Calculated properties

Q: What does HSE06 give for a complex of a N-on-O substitution and a N-on-O substitution in baddeleyite-type HfO2 (on the O site with 3 Hf neighbours at a mean 2.08 Å and the O site with 3 Hf neighbours at a mean 2.08 Å, net spin 1 μB at charge +1 and 0 μB at charge 0) (remark: it has rearranged away from the named sites; one charge is never the lowest (negative U); the host also self-traps holes; from an extrapolated curve; such barriers missed their lab check, and real ones can be far lower)?
A: The classical hole-capture energy barrier from the crossing of the configuration-coordinate curves, initial charge 0 is 0.38 eV.

Q: What does r²SCAN+rVV10 give for the band of the O-H stretch of weakly hydrogen-bonded OH bonded to Si (the lower in wavenumber of 2 such; 2 modes per cell) at the reacting site before the step O-HfCl3* + Me2NNH2 → O-HfCl2(NHNMe2)* + HCl (earlier: HfCl4 binds at O-H and loses Cl as HCl) on (101) surface of α-cristobalite SiO2 with 4.9 Q³ silanols/nm² (1.6 nm² cell) (remark: such values missed their lab check in r2SCAN+rVV10; rough for a hydrogen-bonded group)?
A: The Morse-corrected vibrational frequency is 3516 cm^-1.